Computed values

crystal, space group, system, theory, remark, result
"substrate-free HfO2 film 6 cation layers thick, cut parallel to the (001) plane of the monoclinic P21/c crystal", -, "1 O removed per 26 Å² of each surface, with 2 F added in place of each", r2SCAN+rVV10, not checked against measurements, "CN_eff (cation layer 1 from the surface, two-face average) 6.0; CN_eff (cation layer 2 from the surface, two-face average) 6.8; CN_eff (cation layer 3 from the surface, two-face average) 6.8"
TiCp(NMe2)3 adsorbed on α-cristobalite SiO2(101) with 4.9 single silanols per nm², -, "intact molecule, surface coverage 0.61 nm^-2", RPBE-D3//r2SCAN+rVV10, the same calculation in r2SCAN+rVV10 missed its lab check, "E_slab+ads − E_slab − E_ads,free -0.91 eV"
t-phase HfO2 (P42/nmc) with 3.12% Co (cation-site basis) and 1.56% compensating O vacancies (O-site basis), -, "cell and ions relaxed to zero stress, single Hf31CoO63 SQS cell", r2SCAN+rVV10, not checked against measurements, shortest axis of the pseudocubic unit cell 5.053 Å; intermediate pseudocubic lattice parameter 5.053 Å; pseudocubic long-axis length 5.164 Å
gaseous SiMe3(O2CH), -, -, PBE0-D3(BJ), -, "permanent electric dipole moment 2.10 D; highest occupied molecular orbital eigenvalue, ε_HOMO -8.14 eV; calculated energy difference between the LUMO and the HOMO 7.88 eV; zero-point vibrational correction 355.1 kJ/mol; standard molar entropy S°_m(298 K) 409 J/(mol K); ω of the strongest IR band (harmonic) 1256 cm⁻¹"
amorphous InGaZnO4 with a low mass density of 5.24 g cm⁻³, -, "Zn atom (bonded to 3 O and 1 H; to 3 O without the defect; 1.75 Å from the defect) at interstitial H (charge -1; as H on metal; nearest metals Zn at 1.7 Å, Zn at 1.8 Å, Ga at 3.3 Å, In at 3.5 Å and In at 3.6 Å)", r²SCAN, such values missed their lab check; a learned potential made the glass; usually not the lowest form at this charge; includes a lasting rearrangement of the glass, C_Q(⁶⁷Zn) 17.1 MHz; electric-field-gradient (EFG) asymmetry η 0.75
H transfer from adsorbed cyclo[CH2CH2CH2CHCHCH] to the Mo(111) surface to form adsorbed chd, -, "chd: 1,3-cyclohexadiene", rev-vdW-DF2, this method missed its lab check, transition-state energy relative to the adsorbed reactant 0.22 eV
"the aqueous cleavage of the Si-O bond of C8H24O4Si4 (SMILES C[Si]1(C)O[Si](C)(C)O[Si:1](C)(C)[O:2][Si](C)(C)O1, between its mapped atoms) by OH⁻", -, "3 further explicit waters, etchant at 1 mol/L, associative path", r2SCAN-D4/SMD//B3LYP-D4, this method missed its lab check, "ΔG(separated reactants → reactant complex) at 25 °C 31.1 kJ/mol; Gibbs free energy of the first transition state (Si-O bond formation) relative to the separated reactants at 25 °C 74.5 kJ/mol; Gibbs free energy of the intermediate (adduct) relative to the separated reactants at 25 °C 67.6 kJ/mol; ΔG of TS2 vs. separated reactants (Si–O cleavage, 25 °C) 87.3 kJ/mol; Gibbs free energy change from the separated reactants to the product complex at 25 °C 10.4 kJ/mol"
gaseous BaS, -, name: barium monosulfide, PBE0-D3(BJ)//ωB97X-D3(BJ), not checked against measurements, VIE 6.64 eV; adiabatic ionization energy (AIE) 6.39 eV; vertical electron affinity 0.78 eV; AEA 0.85 eV; negative-ion vertical detachment energy 0.86 eV
"In-Ga-Zn oxide (amorphous, 2:1:1 metal atomic ratio)", -, "O atom (bonded to 2 In and 1 Ga; to 2 In, 1 Ga and 1 Zn without the defect; 3.08 Å from the defect) at interstitial H (charge -1; as a hydroxyl; nearest metals Ga at 2.4 Å, In at 2.7 Å, In at 2.9 Å, Zn at 2.9 Å and In at 3.1 Å)", HSE06 on r2SCAN geometries, "such values missed their lab check; a learned potential made the glass; the structure isn't a minimum in HSE06; it may ionize in a larger cell; metals trap two of the electrons, and in HSE06 such forms are almost never as stable as charge +1; includes a lasting rearrangement of the glass", nuclear quadrupole coupling constant C_Q of ¹⁷O 4.71 MHz
HfZrO4, P-1, "W at the Zr position, atomically ordered alloy", DD-RSH-CAM, "spin-orbit coupling matters here, and is left out; less sure for a partly filled d or f shell; a charge may not be stable", (0/-) thermodynamic transition level above the valence band edge 6.00 eV; (0/-) thermodynamic transition level below the conduction band edge 0.52 eV
OH adsorbed on bare W(110), -, "coverage 0.88 per nm², intact", RPBE, the same calculation in r2SCAN+rVV10 missed its lab check, "E_slab+ads − E_slab − E_ads,free -3.75 eV"
hydroxyl-covered (0001) face of alpha-Al2O3 bearing 15.3 bridged OH groups per square nanometre, -, "O atom (bonded to C and Sn; accepting an H bond from O; one of 4 alike) of intact adsorbed Sn(OMe)4, adsorbed at a surface density of 0.73 × 10¹⁴ per cm²", HSE06 ΔSCF on r2SCAN+rVV10 geometries, "its lab check passed, but had no case like this", binding energy E_b of the oxygen 1s level with respect to the vacuum level of the surface without adsorbates (calibrated to one measured line) 535.68 eV; O 1s binding energy shift relative to the substrate peak 1.52 eV